Simulation summary

| crystal | theory | separation between the metal and substrate slabs [Å] |
|---|---|---|
| MgO(001) covered by Pt(111) | r2SCAN+rVV10 | 2.54 |
| Sc2Si2O7(111) covered by Co(0001) | r2SCAN+rVV10 | 1.49 |
| brookite-structured TiO2(110) covered by Rh(001) | r2SCAN+rVV10 | 1.70 |
| Sb2O3(100) covered by Tl(0001) | r2SCAN+rVV10 | 3.08 |
| Hf-terminated SrHfO3(010) covered by Zr(0001) | r2SCAN+rVV10 | 1.51 |
| Ca-terminated CaZrO3(010) covered by CuZn(110) | r2SCAN+rVV10 | 2.58 |
| La2O3(0001) covered by Ti(0001) | r2SCAN+rVV10 | 1.19 |
| LiTaO3(10−10) covered by Rh(111) | r2SCAN+rVV10 | 2.05 |
| Ta2O5(100) covered by Au(111) | r2SCAN+rVV10 | 2.52 |
| LiTaO3(10−10) covered by Cu(001) | r2SCAN+rVV10 | 1.69 |
| In(101) on HfO2(110) (polar orthorhombic hafnia structure) | r2SCAN+rVV10 | 2.45 |
| corundum-structured Al2O3(0001) covered by W(110) | r2SCAN+rVV10 | 2.25 |
| Ir(001) on CaF2(111) (fluorite structure) | r2SCAN+rVV10 | 2.34 |
| baddeleyite-structured HfO2(−111) covered by AgMg(110) | r2SCAN+rVV10 | 1.83 |
| Cu(001) on NaTaO3(010) (orthorhombic perovskite structure) | r2SCAN+rVV10 | 2.17 |
| Ru(0001) on ZnF2(110) (rutile structure) | r2SCAN+rVV10 | 2.00 |